DFT results

formula & functional & remark & result \\
\hline
YRh5 on Ge(001) & r2SCAN with HSE06 band edges & this method failed its lab check & electron Schottky barrier 0.56 eV; hole Schottky barrier 0.09 eV \\
crystalline Nb3W on amorphous Al2O3 with 4.5 O/nm² between them & r2SCAN with HSE06 band edges & a learned potential made the glass; doubtful & hole Schottky barrier 4.347 eV \\
Im-3m Ta(110) on Ia-3 Gd2O3(110) & r2SCAN+rVV10 & - & shortest interatomic distance across the interface 1.99 Å; interface dipole barrier 3.36 eV \\
tetragonal Cs₂HgO₂(101) on top of orthorhombic In₄Se₃(010) & r2SCAN+rVV10 with HSE06 band edges & - & valence-band edge of Cs₂HgO₂ above that of In₄Se₃ -1.85 eV; conduction-band edge of Cs₂HgO₂ above that of In₄Se₃ 0.93 eV \\
Gd deposited on AlGaN₂(0001) & r2SCAN with HSE06 band edges & this method failed its lab check; 4f levels left out & electron Schottky barrier 0.64 eV; hole Schottky barrier 3.55 eV \\
P42/mnm V8N(100) on R-3 Zn2SiO4(11-20) & r2SCAN+rVV10 & this method failed a lab check: work of separation & interfacial work of separation 3.04 J m⁻² \\
hexagonal InGaO₃(0001) on top of orthorhombic CsS(011) & r2SCAN+rVV10 with HSE06 band edges & - & valence-band edge of InGaO₃ above that of CsS -2.66 eV; conduction-band edge of InGaO₃ above that of CsS -2.07 eV \\
interface between crystalline TiAlC₂ and a-HfO₂, interfacial oxygen 2 nm⁻² & r2SCAN meta-GGA & a learned potential made the glass; this method failed its lab check & effective work function of the metal on the dielectric 3.596 eV \\